crystal  method  oxygen adsorption energy (θ = 1/4 ML) [eV]  differential O chemisorption energy (1/4 → 1/2 ML) [eV]
oxygen on Mo(110) at +2% strain  r²SCAN (free layers: 2, k points: 12, layers: 4)  -4.49  -4.22